First-principles data

r2SCAN+SOC run on Ti₁₂PtIn₃ (P4/mmm, #123), neutral vacancy on the Ti sublattice (V_Ti) (site 1 of 5), supercell size: 32 atoms, reference: pure elements (remark: doubtful: it includes the strain energy of another functional's geometry) finished: E_f = 1.05 eV